Calculated properties

Formula; Symmetry; Case; Functional; Remark; Result
solid Ba(C14H23)2(thf) (C14H23 has SMILES CC(C)c1cc(C(C)C)c(C(C)C)[cH-]1); -; hypothetical C2/c molecular crystal with 2 formula units in the primitive cell, packing taken from the Sr analog; rev-vdW-DF2; "this method missed its lab check on differences between like compounds; melting and decomposition are ignored; this method overstates metal-organics' vapor pressures, on average over tenfold; this functional's sublimation energies depend on the pseudopotentials"; "log10 of the vapor pressure in Pa at 25 °C -11.5; log10 of the vapor pressure in Pa at 200 °C 0.4; log10 of the vapor pressure in Pa at 250 °C 2.3; log10 of the vapor pressure in Pa at 300 °C 3.8; temperature for a sublimation pressure of 1 Torr 519 K"
ferroelectric Pca2_1 Hf0.5Zr0.5O2(001) film sandwiched between Ti-terminated TiN(111) electrodes under short-circuit conditions; -; 8 cation planes thick, ordered alloy, rock-salt TiN strained to fit the film, single domain, polarization counted from cubic fluorite, with Si in place of all the outermost cations at its top interface, polarized toward the top interface; PBEsol on r2SCAN+rVV10 geometries; "not checked against measurements; an interface reacted; the reference film became distorted at an interface"; Φ_n(top interface) − Φ_n(stoichiometric top interface) 0.01 eV
monoclinic HfO2; P2_1/c; Sn at the Hf position next to Y at the Hf position, charge +1, spin 1, about C1 symmetry, nucleus: O with 1 Sn at 2.01 Å, 1 Hf at 2.10 Å, 1 O at 2.25 Å and 1 Y at 2.38 Å, 3.02 Å from the atom with the most spin; HSE06; -; integrated p spin density inside the atomic PAW sphere 0.299 electrons
CH2CHCH2* → CH2CCH2* + H* on the Si-terminated NiSi2(111) surface with 5.2 CH3/nm² preadsorbed; -; slab area 1.15 × 10⁻¹⁴ cm² per cell; harmonic transition-state theory on rev-vdW-DF2; this method missed its lab check on clean surfaces' barriers; "log10 of the forward rate constant in s⁻¹ at 200 °C -0.4; log10 of the forward rate constant in s⁻¹ at 300 °C 1.8; log10 of the forward rate constant in s⁻¹ at 400 °C 3.3; 300 °C reverse rate constant per site at unit coverages, log10(k/s⁻¹) 4.5"
gas-phase dissociative ionization e⁻ + Pd(OH)(Me-amd) → Pd(Me-amd) + OH⁺ + 2 e⁻; -; Me-amd: N,N'-dimethylacetamidinato; ωB97M-V//ωB97X-D3(BJ); not checked against measurements; thermodynamic threshold energy at 0 K 15.83 eV
substitutional Mg at a site 4.4 Å below the Ru(10-11) surface; -; -; RPBE on rescaled rev-vdW-DF2 geometries; the same calculation in rev-vdW-DF2 missed its lab check on pure metals; E_f(Mg_Ru) with respect to solid Mg and Ru 0.58 eV
amorphous indium zinc oxide with an atomic In:Zn ratio of 2:1; -; "O atom (bonded to 2 In and 1 Zn; 3.30 Å from the defect) at an O vacancy holding one H (charge -1; as H on metal; the missing O was bonded to 3 In and 1 Zn; nearest metals In at 1.8 Å, In at 2.3 Å, Zn at 2.7 Å, In at 3.7 Å and In at 3.8 Å)"; LAK on r2SCAN geometries; "such values missed their lab check; a learned potential made the glass; it may ionize in a larger cell; metals trap two of the electrons, and in HSE06 such forms are almost never as stable as charge +1"; ¹⁷O quadrupole coupling constant (C_Q) 3.85 MHz
NiAl; Pm-3m; carbon-oxygen complex with each atom occupying its own nickel vacancy in an off-centre position, CsCl-type, 108 sites, relaxed pair distance 2.76 Å, unrelaxed site spacing 2.86 Å, sharing 2 host nearest neighbours, C neighbours 1 Ni + 4 Al, O neighbours 4 Al + 1 Ni; PBEsol on rescaled r2SCAN geometries; "not checked against measurements; the lone C has another site of nearly the same energy; may include binding to the vacancies beside the guests"; E_b (positive if bound) 0.362 eV
partially F-terminated AlN(0001) (three F to every four top Al atoms); -; "surface Al atom (bonded to 3 N; 2.1 Å below the adsorbate-free surface's top heavy atom) beside reacted InMe3 (split into C2H6In (on Al and F) and CH3 (on Al)), θ = 1.00 nm⁻²"; r2SCAN on r2SCAN+rVV10 geometries; "the slab has an unscreened polarization field; other products may be lower"; "Bader charge on Al in the ground state 2.37 e; Q_Bader of Al (final state, incl. core-hole charge) 2.58 e"
amorphous GeSe2; -; reaction Se-Se + H2 → Se-H + H-Se of one molecule with one Se-Se bond, at the bond with the lowest transition state found; r2SCAN+rVV10; "barely checked against measurements; a learned potential made the glass; probably about 0.2 eV too low, to judge by coupled cluster on molecules; a higher saddle may lie on the way"; ΔE‡ relative to the molecule's lowest minimum beside the bond 0.97 eV
aqueous-phase rupture of the W–O linkage in WO2(OH)-OWO2OH, a cluster mimicking WO3, by a pair of HF molecules; -; 1 M pre-complexed etchant, +3 explicit H2O, new metal-ligand bond forms first; PBE0-D3(BJ)/SMD//B3LYP-D4; "this method missed its lab check; includes the metal's uptake of water; the metal may hold too few waters; forms with a further bridge, which can be much lower, were left out"; "ΔG of the reactant complex vs. separated reactants (25 °C) 2.0 kJ mol⁻¹; Gibbs free energy of the first transition state (W-F bond formation and H transfer) relative to the separated reactants at 25 °C 12.9 kJ mol⁻¹; relative Gibbs energy of intermediate 1 (bond intact, new group other than H2O on the metal center, 25 °C, separated reactants = 0) -39.2 kJ mol⁻¹; free energy of the hydrogen-transfer transition state TS2 with respect to the isolated reactants at 25 °C 5.0 kJ mol⁻¹; relative free energy of the bond-intact second intermediate bearing a new non-aqua ligand on the metal (25 °C, sum of isolated reactants set to zero) -6.9 kJ mol⁻¹; free energy of the third transition state (W-O bond breaking) with respect to the isolated reactants at 25 °C 10.2 kJ mol⁻¹"
aqueous H2O2 oxidation of the Ge–H bond in the SiGe model cluster Ge(GeH3)(SiH3)2–H; -; 3 extra explicit waters, c(etchant) = 1 mol/L, oxidation in one step; ωB97M-V/C-PCM//B3LYP-D4; "this method missed its lab check; B3LYP-D4 and ωB97M-V disagree, so the saddle may be misplaced; probably too high, as this functional overestimates saddles with a long O-O bond; ωB97M-V's barriers for Ge and SiGe are far above those from measured etch rates"; "Gibbs free energy barrier at 25 °C (largest rise from the reactants or any preceding minimum) 169.7 kJ mol⁻¹; log10(k_Eyring/s⁻¹) per bond at 25 °C with 1 mol/L etchant -16.9"